{"compound": "bare Cu(111) vs. methylated amorphous SiO2 standing in for SiOCH, σ(Si-CH3) = 2.8 nm⁻², σ(OH) = 1.4 nm⁻²", "system": "initial uptake of RuO4 after the inhibitor pyridine (100 Pa; a full layer wherever it stays), P_prec = 10 Pa", "method": "transition-state theory on r2SCAN+rVV10 (no better than guessing on published processes)", "remark": "this method missed its lab check on sticking probabilities; first steps on ideal surfaces, not a film's selectivity; one patch of a glass that a learned potential made; the slab may have a lower form; this approach missed its lab check on selectivity; uptake on Cu(111) is rough; uptake on SiOCH may be too low", "log10 uptake rate on Cu(111) minus log10 uptake rate on SiOCH at 150 °C": 13.2, "log10 uptake rate on Cu(111) minus log10 uptake rate on SiOCH at 250 °C": 11.5, "log10 uptake rate on Cu(111) minus log10 uptake rate on SiOCH at 350 °C": 10.2}